compound, symmetry, case, method, remark, result
beta-gallium oxide, C2/m, "carbon atom occupying an oxygen lattice site, charge -1, spin 1/2, on the O site with 3 Ga at a mean 1.87 Å, about Cs symmetry, nucleus: Ga with 6 O at 1.94 to 2.12 Å, 3.43 Å from the atom with the most spin", PBEsol on HSE06 geometries, -, quadrupole coupling eQVzz/h of ⁶⁹Ga 13.2 MHz; net spin on the atom (in its Voronoi cell) 0.000 electrons
"t-Hf₀.₅Zr₀.₅O₂ (112) slab in vacuum (P42/nmc, 8 cation layers)", -, "indices based on a 3.6 × 3.6 × 5.2 Å unit cell, alternating Hf/Zr layers, 1 substitution(s) of 2 F for one O per 37 Å² on each side", r2SCAN+rVV10, not checked against measurements; it may have no barrier to the lower form; only metastable, mean cation Bader charge in cation layer 7 (counted from the face with the higher vacuum level) 2.66 e; mean cation Bader charge in cation layer 8 (counted from the face with the higher vacuum level) 2.68 e
the reaction Rh(acac)3* → Rh(acac)2* + acac* on Rh(211) precovered with 11.2 B per nm², -, "1.78 nm² cell, acac: acetylacetonate", harmonic transition-state theory on rev-vdW-DF2, "this method missed its lab check on clean surfaces' barriers; the surface itself rearranges; DFT didn't follow the whole path; may be too fast, as any rise to the separated fragments isn't counted", log10 of the forward rate constant in s⁻¹ (200 °C) 0.0; log10 of the forward rate constant in s⁻¹ (300 °C) 2.4; log10 of the forward rate constant in s⁻¹ (400 °C) 4.1
diniobium nitride, P3̄1m, "lanthanum diffusion via vacancies, on the Nb sublattice, in a pair with one Nb vacancy", optB86b-vdW on r2SCAN geometries, the same calculation in r2SCAN missed its lab check, activation energy of diffusion at a fixed vacancy concentration 2.73 eV
"Si(OH)₂F–OSi(OH)₃ + H2O (aqueous Si–O cleavage, SiO₂ cluster model)", -, "1 extra explicit H2O, pure water with no added etchant, stepwise via adduct", PBE0-D3(BJ)/SMD//B3LYP-D4, this method missed its lab check, "Gibbs energy barrier at 25 °C (largest rise from the reactants or any minimum reached first) 75.9 kJ/mol; log10 of the Eyring rate per bond in s⁻¹ (25 °C, in pure water) -0.5"
WOF₄ + AlI₃ → WOF₃I + AlFI₂ (gas-phase ligand exchange), -, -, collision-limit rate theory on CCSD(T)//ωB97X-D3(BJ), "not checked against measurements; no saddle was found, and the real rate may be far lower", "log10 of an upper bound on the rate constant in cm³ molecule⁻¹ s⁻¹ (100 °C, high-pressure limit) -9.8; log10 of an upper bound on the rate constant in cm³ molecule⁻¹ s⁻¹ (200 °C, high-pressure limit) -9.7; log10 of an upper bound on the rate constant in cm³ molecule⁻¹ s⁻¹ (300 °C, high-pressure limit) -9.7; log10 of an upper bound on the rate constant in cm³ molecule⁻¹ s⁻¹ (400 °C, high-pressure limit) -9.7"
hydrogen-terminated GaN(0001) surface, -, "reaction GeH4(g) + H* → GeH3* + H2(g) (exchange with a surface group; the molecule's H atom bonds to the surface group's H atom, and the rest of the molecule stays on the surface) at a surface Ga atom, H coverage of 3/4 monolayer, surface supercell of 1.05 nm²", r2SCAN+rVV10, -, zero-point correction to the transition-state energy (relative to the separated reactants) -0.04 eV
amorphous In-Ga-Zn oxide (In:Ga:Zn = 2:1:2), -, "In atom (bonded to 5 O at 2.09 to 2.23 Å), defect-free, quenched sample 6", LAK on r2SCAN geometries, "such values missed their lab check, which had only other elements; a learned potential made the glass", quadrupole coupling C_Q of ¹¹⁵In 79 MHz
germanium-I, -, "substitutional carbon atom neighboring a substitutional sulfur atom, spin state with total moment 1 μB for defect charge +1 and 0 μB for defect charge 0", DD-r2SCAN, such values missed their lab check, vertical emission energy if radiative (electron capture at charge +1) 0.36 eV; vertical photoionization energy (electron release from charge 0) 0.56 eV; vertical emission energy if radiative (hole capture at charge 0) 0.15 eV; vertical photoionization energy (hole release from charge +1) 0.34 eV
"initially bare InP(110), after adsorbing 16.3 Br per nm²", -, 1.47 nm² cell, r2SCAN+rVV10, "a lower structure may exist; a rebuilt layer, which a real surface needn't reach; this method missed its lab check on level shifts", highest occupied level of the slab's upper half (relative to vacuum) -6.52 eV; lowest unoccupied level of the slab's upper half (relative to vacuum) -5.32 eV
(101)-oriented alpha-cristobalite SiO₂ with 4.9 Q3 Si-OH surface sites per nm², -, "band of the bend of OH bonded to Hf and Si (one mode per cell) at the reacting site after the step Hf-O-H* + SiMe3(NMe2) → Hf-O-SiMe3* + HNMe2 (earlier: HfCl4 binds at O-H and loses Cl as HCl, then H2O replaces the grafted group's Cl with OH, releasing HCl (three times)), simulation cell of 1.6 nm²", rev-vdW-DF2, such values missed their lab check in r2SCAN+rVV10; another conformer than in r2SCAN+rVV10; the product may have lower forms, harmonic wavenumber 966 cm-1
amorphous In-Ga-Zn oxide (In:Ga:Zn = 1:3:6), -, "Zn atom (bonded to 4 O; 3.43 Å from the defect) at interstitial H (charge +1; as a hydroxyl; nearest metals Ga at 2.4 Å, Ga at 2.5 Å, Zn at 2.6 Å, Zn at 2.7 Å and Ga at 2.9 Å)", LAK on r2SCAN geometries, such values missed their lab check; a learned potential made the glass, quadrupole coupling C_Q of ⁶⁷Zn -15.2 MHz